DFT results

Formula  Space group  Case  Theory  Remark  Result
ZrPdNiSn  F-43m  (110) face, 9.1 Å thin film  r²SCAN  -  mean density of states in a window of roughly ±0.2 eV centred on EF 0.660 states/eV per atom
Pd₇Ag₆  R-3m  (10-11) face, 13.3 Å thin film  EAM (force field)  -  surface energy σ 1.17 J/m^2
MgMn₂Te₄  I4₁/amd  neutral Mn vacancy (V_Mn), 28 atoms per supercell  GGA-PBEsol  -  mean density of states in a window of roughly ±0.4 eV centred on EF 0.550 states/eV per atom; spin polarisation of the electronic states near the Fermi level 35.84 %; total spin magnetic moment of the cell 24.95 μB; highest spin moment of any atom 3.936 μB
SrNi₂P₂  I4/mmm  (100) face, 3.9 Å thin film  HSE  -  VBM depth below vacuum 4.95 eV
Ca₃Sn  P6₃/m  (10-10) face, 12.4 Å thin film  GGA-PBEsol  -  calculated electronic band gap 0.00 eV
Au₃Ag₈  C2/m  (100) face, 8.7 Å thin film  HISS  doubtful  mean density of states in a window of roughly ±0.2 eV centred on EF 0.223 states/eV per atom
CdHgZn₂Te₄  Cm  -  r²SCAN  -  calculated lowest direct bandgap 0.834 eV
LaYCu2Si2  -  (11-20) film, about 8 Å thick (on the ordered crystal's own axes), with Ag for the outermost Cu  HSE  -  electron work function 3.50 eV
Y₃Rh₃In₂  P6₃/mcm  -  BEEF-vdW  -  mean density of states in a window of roughly ±0.4 eV centred on EF 0.667 states/eV per atom
Pd7ZnAs2Te2  I4/mmm  neutral Pd vacancy (6-fold site), 24-atom cell  MS-B86bl  -  mean density of states in a window of roughly ±0.4 eV centred on EF 0.494 states/eV per atom
Rb2PdF3Br  Amm2  (110) surface, 5.4 Å film  HSE  doubtful: the cells may differ in a second way, such as a distortion that only some of them made, so their differences needn't come from the stated change  calculated electronic band gap 3.37 eV
SnSi₅C₄Ge₂  Pm  neutral Si vacancy (V_Si) (site 3 of 5), 24 atoms per supercell  r²SCAN  -  avg. 1NN radial relaxation around the defect (+ outward, − inward) 0.021 Å; max. displacement of host atoms 1.887 Å
LuBiO₄  P2/c  (010) face, 10.8 Å thin film  HSE  doubtful: the cells may differ in a second way, such as a distortion that only some of them made, so their differences needn't come from the stated change  calculated electronic band gap 2.63 eV
TaRh5Ga4  P4/mmm  (110) surface, 8.3 Å film  GGA-PBEsol  -  calculated electronic band gap 0.00 eV
Co₇B₃  P6₃mc  -  PBEsol+DMFT  -  largest screened d-shell local moment in the paramagnetic phase 0.574 μB; highest instantaneous on-site magnetic moment of the d electrons 1.528 μB
Nb₄NiInC₂  P-6m2  -  DFT-LDA  -  mean density of states in a window of roughly ±0.4 eV centred on EF 0.514 states/eV per atom